With PBEsol+DMFT, we obtain for Ni<sub>3</sub>PtFe<sub>2</sub> [P4/mmm, no. 123] a largest lasting magnetic moment of any d shell in the paramagnetic regime of 2.343 Bohr magnetons and a largest instantaneous d-electron local moment of 2.656 Bohr magnetons.
Calculations on CuAl2-type NiTa<sub>2</sub> [I4/mcm, no. 140] with PBEsol+DMFT yield a largest lasting magnetic moment of any d shell in the paramagnetic regime of 0.051 Bohr magnetons, a largest instantaneous d-electron local moment of 1.083 Bohr magnetons and a quasiparticle mass enhancement of 1.052.
Calculations on Cu<sub>2</sub>Co [Cmcm, no. 63] with PBEsol+DMFT yield a largest lasting magnetic moment of any d shell in the paramagnetic regime of 1.049 Bohr magnetons, a largest instantaneous d-electron local moment of 1.629 Bohr magnetons and a quasiparticle mass enhancement of 2.941.
With PBEsol+DMFT, we obtain for RhTa [Pmma, no. 51] a largest lasting magnetic moment of any d shell in the paramagnetic regime of 0.059 Bohr magnetons, a largest instantaneous d-electron local moment of 1.255 Bohr magnetons and a quasiparticle mass enhancement of 1.034.